{"formula": "CaMgC3", "sg": "Pmn21, No. 31", "xc": "DFT-HSE06", "compression modulus [GPa]": 75}
{"formula": "Fe2Co3Pt2", "sg": "C2/m", "xc": "DFT-r2SCAN", "remark": "doubtful: it relaxed to a cell whose proportions differ from the given one's by over 8%", "compression modulus [GPa]": 203}
{"formula": "rock-salt mercury polonide", "xc": "DFT-PBEsol", "compression modulus [GPa]": 55}
{"formula": "BaSnRhGe2", "sg": "Fmm2", "xc": "DFT-PBEsol", "compression modulus [GPa]": 83}
{"formula": "Ge3C", "sg": "Imm2", "xc": "PET-OMat-S (machine-learned potential)", "compression modulus [GPa]": 68}
{"formula": "AgCu4Al3", "sg": "P3m1", "xc": "DFT-PBEsol", "compression modulus [GPa]": 121}
{"formula": "In5N2AsSb2", "sg": "Cm, No. 8", "xc": "PET-MAD-S 1.6 (machine-learned potential)", "compression modulus [GPa]": 67}
{"formula": "BaInTeO6", "sg": "P312, No. 149", "xc": "DFT-PBEsol", "compression modulus [GPa]": 78}